DFT results

Crystal	Space group	Method	Result
Ca3C3Br2	Cmcm	r²SCAN shifted to the HSE06 gap	refractive index extrapolated to infinite wavelength 2.24; electronic part of the relative permittivity (εel) 5.02; index of refraction at 589 nm 2.58; long-wavelength Δn 0.564; birefringence Δn at 589 nm 1.177; direct optical absorption onset E_onset at 1 μm⁻¹ 2.14 eV
Pb2O(SeO4)	C2/m	r²SCAN	distance to the convex hull 0.0 meV/atom; atomisation energy per atom 3.91 eV/atom; calculated density 7.17 g/cm3; formation enthalpy with spin-orbit coupling -1.041 eV/atom
Ca6Mg2Rh	Fm-3m	r²SCAN	3d-projected local density of states at the Fermi level per eV per calcium atom 0.58; 4d-projected local density of states at the Fermi level per eV per rhodium atom 0.13
Y2CuAu4Al3	P-4m2	r²SCAN	ρλ along the worst axis 27.0 ×10⁻¹⁶ Ω m²
RbIn2NpBr6	R3	r²SCAN+rVV10	magnetic polarization J 0.12 T
Ba3In3Sn8	Immm	r²SCAN	CIE L* 83; a* 1; CIE 1976 b* coordinate 2; CIE 1976 a,b chroma 2
Zr8Ti	I4/mmm	r²SCAN	mean atomic volume 22.6 Å^3/atom
Sc2AuSi2	P4/mbm	r²SCAN	real part ε1 of the complex permittivity for 633 nm light 3.7; imaginary part of the dielectric function at 633 nm 18